Calculated properties

[r2SCAN with semicore states] low-density non-crystalline InGaZnO4 (mass density 5.24 g/cm³), O atom (bonded to 2 Ga and 1 Zn at 1.83 to 2.01 Å), defect-free, quenched sample 7 (remark: such values missed their lab check; a learned potential made the glass): ¹⁷O QCC (C_Q) = 5.07 MHz